Within r²SCAN+rVV10, NbOI2-type TiOI2 monolayer, uncharged 180° domain wall (started between two chains, two walls per 4 cells) (remark: not checked against measurements; the wall may be at a saddle, and functionals differ widely) is found to have a domain wall formation energy (< 0 when stripe domains are lower in energy) of 0.36 meV/Å, a domain-wall width from the steepest row-to-row gradient of 3.9 angstrom and a max. polar off-centering between DWs divided by the monodomain value of 1.